DFT results

Within transition-state theory on ωB97M-V//r2SCAN+rVV10, the reaction [CH3O3S]* + Mo(CO)6 → [CH3O3S]Mo(CO)5* + CO at a full inhibitor layer of methanesulfonic acid (bound by MeSO3H + OH* → CH3SO3* + H2O; 3.4 per nm²), less one molecule per cell, on amorphous SiO2 with 4.1 OH per nm² (1.45 nm² cell, gas at 10 Pa) (remark: not checked against measurements; one patch of a glass that a learned potential made; the slab has a lower form; with estimated vibrations) is found to have a log k (base 10, k in s⁻¹) for the surface reaction from the adsorbed state at 250 °C of -1.4.
Within transition-state theory on optB88-vdW//r2SCAN+rVV10, the reaction [C11H19O2]* + HfCl4 → Cl* + [C11H19O2]HfCl3 at a full inhibitor layer of 2,2,6,6-tetramethyl-3,5-heptanedione (enol) (bound by Hthd + NH2* → C11H19O2* + NH3; 1.7 per nm²), less one molecule per cell, on a-Si3N4 surface bearing 4.3 NH2 groups and 4.3 NH groups per nm² (in-plane cell area 1.16 nm², pressure of the gas 10 Pa) (remark: not checked against measurements; its edge-sharing tetrahedra may be unusually reactive; one patch of a glass that a learned potential made; the reference layer relaxed to a lower form; the slab has a lower form; with estimated vibrations) is found to have a log k (base 10, k in s⁻¹) for the surface reaction from the adsorbed state at 250 °C of -11.3.